Calculated properties

Formula  Symmetry  Case  Functional  Result  lab value
C4O6  P21/c  -  r²SCAN+D3(BJ)  onset energy of strong light absorption (abs. coeff. 10/μm) 4.289 eV; 589 nm reflectivity 7.423 %; refractive index at 589 nm 1.749; extinction coefficient κ (λ = 589 nm) 0.000; refractive index at 193 nm 1.302; extinction coefficient κ (λ = 193 nm) 0.037  -
Ca2CsKSb2  P4mm  lattice fixed to that of CsKCa2Bi2  MVS  onset energy of strong light absorption (abs. coeff. 10/μm) 2.748 eV; 589 nm reflectivity 20.43 %; refractive index at 589 nm 2.650; extinction coefficient κ (λ = 589 nm) 0.000; refractive index at 193 nm 1.133; extinction coefficient κ (λ = 193 nm) 1.009  -
2H-Te2W  P63/mmc  -  MN12-SX  onset energy of strong light absorption (abs. coeff. 10/μm) 1.667 eV; 589 nm reflectivity 41.05 %; refractive index at 589 nm 4.353; extinction coefficient κ (λ = 589 nm) 0.940; refractive index at 193 nm 1.528; extinction coefficient κ (λ = 193 nm) 2.470  -
O6Sr2TiZr  P4/mmm  lattice fixed to that of Ba2ZrTiO6  TM  onset energy of strong light absorption (abs. coeff. 10/μm) 3.091 eV; 589 nm reflectivity 18.49 %; refractive index at 589 nm 2.509; extinction coefficient κ (λ = 589 nm) 0.002; refractive index at 193 nm 2.128; extinction coefficient κ (λ = 193 nm) 1.355  -
H6MgPbSr  P3m1  +3.6% shear, axes [0001] and [1-100]  SCAN0  onset energy of strong light absorption (abs. coeff. 10/μm) 4.423 eV; 589 nm reflectivity 17.22 %; refractive index at 589 nm 2.419; extinction coefficient κ (λ = 589 nm) 0.000; refractive index at 193 nm 1.990; extinction coefficient κ (λ = 193 nm) 2.127  -
Ca2CsKP2  P4mm  -  r2SCAN meta-GGA  onset energy of strong light absorption (abs. coeff. 10/μm) 2.615 eV; 589 nm reflectivity 22.44 %; refractive index at 589 nm 2.800; extinction coefficient κ (λ = 589 nm) 0.003; refractive index at 193 nm 0.815; extinction coefficient κ (λ = 193 nm) 1.034  -
Br4I2K2Ti  C2/m  P = 6 GPa  HSE06 hybrid DFT  onset energy of strong light absorption (abs. coeff. 10/μm) 2.248 eV; 589 nm reflectivity 24.11 %; refractive index at 589 nm 2.923; extinction coefficient κ (λ = 589 nm) 0.133; refractive index at 193 nm 2.003; extinction coefficient κ (λ = 193 nm) 0.400  -
Ag2AlInSSe3  P1  -  DFT (PBEsol)  onset energy of strong light absorption (abs. coeff. 10/μm) 2.026 eV; 589 nm reflectivity 31.30 %; refractive index at 589 nm 3.433; extinction coefficient κ (λ = 589 nm) 0.581; refractive index at 193 nm 1.903; extinction coefficient κ (λ = 193 nm) 1.950  -
PbS  Cmcm  P = 2 GPa  HSE06 hybrid DFT  onset energy of strong light absorption (abs. coeff. 10/μm) 2.211 eV; 589 nm reflectivity 40.53 %; refractive index at 589 nm 4.480; refractive index at 193 nm 1.243; extinction coefficient κ (λ = 193 nm) 2.165  PbS (galena, Fm-3m) at ambient pressure: refractive index = 4.3 (single crystal, absorbing crystal)
BaO6Sb2Sr  Cm  -  HSE06 hybrid DFT  onset energy of strong light absorption (abs. coeff. 10/μm) 2.684 eV; 589 nm reflectivity 19.51 %; refractive index at 589 nm 2.582; extinction coefficient κ (λ = 589 nm) 0.000; refractive index at 193 nm 2.065; extinction coefficient κ (λ = 193 nm) 0.487  -
Ge2N3P  P21  -  M11-L  onset energy of strong light absorption (abs. coeff. 10/μm) 2.025 eV; 589 nm reflectivity 34.77 %; refractive index at 589 nm 3.772; extinction coefficient κ (λ = 589 nm) 0.600; refractive index at 193 nm 2.302; extinction coefficient κ (λ = 193 nm) 1.621  -
AgInTe2  Pna21  -  DFT (PBEsol)  onset energy of strong light absorption (abs. coeff. 10/μm) 1.571 eV; 589 nm reflectivity 34.39 %; refractive index at 589 nm 3.489; extinction coefficient κ (λ = 589 nm) 1.059; refractive index at 193 nm 1.225; extinction coefficient κ (λ = 193 nm) 1.929  AgInTe2 (chalcopyrite, I-42d): refractive index = 3.4
CaCl6CsSb  P312  (0001) biaxial strain, ε = +0.5%  MGGAC  onset energy of strong light absorption (abs. coeff. 10/μm) 4.189 eV; 589 nm reflectivity 7.685 %; refractive index at 589 nm 1.767; extinction coefficient κ (λ = 589 nm) 0.000; refractive index at 193 nm 2.029; extinction coefficient κ (λ = 193 nm) 0.642  -
F2O3Te2  P-1  -  r²SCAN+D3(BJ)  onset energy of strong light absorption (abs. coeff. 10/μm) 4.170 eV; 589 nm reflectivity 13.32 %; refractive index at 589 nm 2.150; extinction coefficient κ (λ = 589 nm) 0.000; refractive index at 193 nm 2.113; extinction coefficient κ (λ = 193 nm) 0.977  -
InO8P2Sb  C2/m  -  HSE06 hybrid DFT  onset energy of strong light absorption (abs. coeff. 10/μm) 5.514 eV; 589 nm reflectivity 6.753 %; refractive index at 589 nm 1.702; extinction coefficient κ (λ = 589 nm) 0.000; refractive index at 193 nm 2.080; extinction coefficient κ (λ = 193 nm) 0.645  -
HgNa2SSe3Si  Cm  lattice fixed to that of Ag2HgSiSSe3  r2SCAN meta-GGA  onset energy of strong light absorption (abs. coeff. 10/μm) 2.200 eV; 589 nm reflectivity 25.95 %; refractive index at 589 nm 3.044; extinction coefficient κ (λ = 589 nm) 0.299; refractive index at 193 nm 2.211; extinction coefficient κ (λ = 193 nm) 1.105  -
LiAgAl2Sn2Se8  Imm2  +1.5% uniaxial strain along [001], other dimensions held  GW (G₀W₀@PBEsol)  onset energy of strong light absorption (abs. coeff. 10/μm) 2.654 eV; 589 nm reflectivity 24.63 %; refractive index at 589 nm 2.922; extinction coefficient κ (λ = 589 nm) 0.353; refractive index at 193 nm 2.044; extinction coefficient κ (λ = 193 nm) 2.287  -
Cd2GeO4  I4/mmm  -  HSE06 hybrid DFT  onset energy of strong light absorption (abs. coeff. 10/μm) 3.864 eV; 589 nm reflectivity 12.38 %; refractive index at 589 nm 2.086; extinction coefficient κ (λ = 589 nm) 0.000; refractive index at 193 nm 2.050; extinction coefficient κ (λ = 193 nm) 0.565  -
Cs3FH2  P-3m1  -  DFT-LDA  onset energy of strong light absorption (abs. coeff. 10/μm) 2.890 eV; 589 nm reflectivity 9.713 %; refractive index at 589 nm 1.905; extinction coefficient κ (λ = 589 nm) 0.000; refractive index at 193 nm 1.423; extinction coefficient κ (λ = 193 nm) 0.660  -
O2Y  C2/m  -  r2SCAN meta-GGA  onset energy of strong light absorption (abs. coeff. 10/μm) 5.082 eV; 589 nm reflectivity 11.44 %; refractive index at 589 nm 2.022; extinction coefficient κ (λ = 589 nm) 0.000; refractive index at 193 nm 2.351; extinction coefficient κ (λ = 193 nm) 0.463  -
stannite Ag2S4SnZn  -  -  r²SCANh  onset energy of strong light absorption (abs. coeff. 10/μm) 2.519 eV; 589 nm reflectivity 21.22 %; refractive index at 589 nm 2.686; extinction coefficient κ (λ = 589 nm) 0.226; refractive index at 193 nm 2.424; extinction coefficient κ (λ = 193 nm) 1.291  -
Ca3WO6  P21/c  +2.4% uniaxial strain along [100]  LC-ωPBE  onset energy of strong light absorption (abs. coeff. 10/μm) 10.39 eV; 589 nm reflectivity 7.020 %; refractive index at 589 nm 1.721; extinction coefficient κ (λ = 589 nm) 0.000; refractive index at 193 nm 1.838; extinction coefficient κ (λ = 193 nm) 0.000  -
Cd2HgS4Sn  I-42m  -  MN15  onset energy of strong light absorption (abs. coeff. 10/μm) 3.622 eV; 589 nm reflectivity 17.47 %; refractive index at 589 nm 2.436; extinction coefficient κ (λ = 589 nm) 0.000; refractive index at 193 nm 2.528; extinction coefficient κ (λ = 193 nm) 0.978  -
Au3NaS2Se2Zr  Cmm2  -  TASK  onset energy of strong light absorption (abs. coeff. 10/μm) 2.447 eV; 589 nm reflectivity 24.05 %; refractive index at 589 nm 2.911; extinction coefficient κ (λ = 589 nm) 0.191; refractive index at 193 nm 2.019; extinction coefficient κ (λ = 193 nm) 1.071  -